1. aqueous cleavage of the Si-O bond of Si(OH)-O at a corner of the prism Si6O9, on the edge between its two triangles, whose other corners bear H (a cluster model of SiO2) by water (helped by H3PO4), 3 added explicit waters, c(etchant) = 1 mol/L, along the associative path: ωB97M-V/SMD//B3LYP-D4 (remark: this method missed its lab check) product complex (PC) electronic energy relative to infinitely separated reactants -38.3 kJ mol⁻¹
2. aqueous cleavage of the Si-H bond of SiH-H on an edge of a ten-atom cage cut from silicon and capped with H, as on a (100) face (a cluster model of silicon) by OH⁻ with N(CH3)4⁺, associative reaction path, 1 M etchant as a preformed complex, 3 added explicit waters: ωB97M-V/SMD//B3LYP-D4 (remark: this method missed its lab check) product complex (PC) electronic energy relative to infinitely separated reactants -110.8 kJ mol⁻¹
3. aqueous H₂O₂ + HCl oxidation of the Si–H bond of Si(OH)–H on the edge of a Si₁₀ cage (H-capped cluster model of Si(100)), microsolvated by 3 additional waters, 1 M etchant with its components preassociated, oxidation via a stepwise route: ωB97M-V/SMD//B3LYP-D4 (remark: this method missed its lab check) product complex (PC) electronic energy relative to infinitely separated reactants -495.1 kJ mol⁻¹
4. aqueous cleavage of the Si-B bond of SiF3-BH3⁻ (a cluster model of boron-doped silicon) by HF, 3 added explicit waters, c(etchant) = 1 mol/L, along the associative path: ωB97M-V/SMD//B3LYP-D4 (remark: this method missed its lab check) product complex (PC) electronic energy relative to infinitely separated reactants -98.8 kJ mol⁻¹